Simulation summary

r²SCAN+rVV10 predicts that a rearranged form of bare β-Si3N4(0001), after replacing 4.0 N per nm² by 3 Cl each (1.50 nm² cell) (remark: a rebuilt layer, which a real surface needn't reach; from a provisional projection) has an average ICOHP of the intact Si–N back bonds before surface modification (lifted surface Si bonded to 3 added Cl) of -11.18 eV and an average ICOHP of the intact Si–N back bonds after modification for a lifted surface Si atom bonded to 3 added Cl of -7.79 eV.